Simulation summary

| compound | system | theory | result |
|---|---|---|---|
| first intermediate (INT1) of the SiF3-OSiH3 + HF2⁻ reaction in water (Si–O bond cleavage, cluster model of SiO2) | no further explicit waters, etchant at 1 mol/L, associative path; at this point: adduct | ωB97M-V/SMD//B3LYP-D4 | Si-O Wiberg bond order (bond to the leaving group) 0.64; intrinsic atomic orbital charge on the central Si 2.06 e; intrinsic atomic orbital charge on the leaving O -0.99 e |
| transition state in the aqueous cleavage of the Si-O bond of Si(CH3)2-O in the ring Si(CH3)2O(SiH2O)3 (a cluster model of a low-k organosilicate) by water | 3 further explicit waters, in pure water, direct path with no adduct; at this point: Si-O forms, Si-O breaks and 4 H transfers | ωB97M-V/SMD//B3LYP-D4 | Si-O Wiberg bond order (bond to the leaving group) 0.36; intrinsic atomic orbital charge on the central Si 1.64 e; intrinsic atomic orbital charge on the leaving O -0.99 e; Si-O Wiberg bond order (forming bond) 0.52 |